1. MgCoPd2B [P4/mmm]: PET-OMat-S (machine-learned potential) single-crystal elastic constant C44 60.66 GPa, polycrystalline Poisson's ratio ν (Hill average) 0.341, longitudinal sound velocity v_l (polycrystalline) 5.300 km s⁻¹, v_t (polycrystal) 2.604 km s⁻¹, Debye temperature from elastic wave velocities 365.9 K
2. SiBi4Se7 [P-3m1]: BEEF-vdW Hill-averaged shear modulus G_H 12.79 GPa, Young's modulus E in the Hill approximation 31.71 GPa, single-crystal elastic constant C11 68.53 GPa, single-crystal elastic constant C12 16.90 GPa, single-crystal elastic constant C13 8.23 GPa
3. Nb₂Re₂S₇Te [Pm]: rVV10 min. optical phonon freq. at Γ (imag. as negative) 22.83 cm-1
4. MgSn2ZnO4 [Imm2]: evGW0@r²SCAN computed bandgap 2.91 eV
5. SbTeO [I4/mmm]: r2SCAN electronic density of states near the Fermi level (within about 0.2 eV) 0.151 states/eV per atom
6. LaFe₂Zn₂C [P4/mmm]: PET-OMat-S (machine-learned potential) (remark: without LO-TO splitting) top zone-centre optical mode 489 cm-1
7. Ce₂Au₂O₂TeS [Imma]: r²SCAN+SOC magnetic moment 0.11 Bohr magnetons per atom
8. RbKZnTe [F-43m]: r2SCAN polycrystalline Poisson's ratio ν (Hill average) 0.260, longitudinal sound velocity v_l (polycrystalline) 2.753 km s⁻¹, v_t (polycrystal) 1.567 km s⁻¹, Debye temperature from elastic wave velocities 155.2 K